| Formula | Symmetry | Case | Functional | Theoretical band gap [eV] | measured |
|---|---|---|---|---|---|
| tetragonal F₂I₄W | I4/m, no. 87 | - | HSE06 | 0.00 | - |
| orthorhombic BiGaO₄ | Cmmm, no. 65 | - | HSE06 | 0.84 | - |
| K5BiWO4 | C2 | no spin | r²SCAN | 1.03 | - |
| AgBiS2 | Fd-3m | - | HSE06 | 1.44 | AgBiS2 (cubic distorted rocksalt, Fm-3m): optical gap 0.9 eV (bulk) |